Calculated properties

With SevenNet-l3i5 (machine-learned potential), we obtain for orthorhombic Ag₄Al in Immm a Hill shear modulus of 16.56 GPa, a Hill-averaged Young's modulus of 46.85 GPa, a ν_VRH of 0.415, a vL (polycrystal) of 3.608 km/s, an isotropic aggregate VS of 1.377 km/s and a Debye temperature (elastic) of 179.3 K.
Calculations on MgCr2SnO6 in R3 with AM05 yield a net magnetization of 0.60 μB/atom.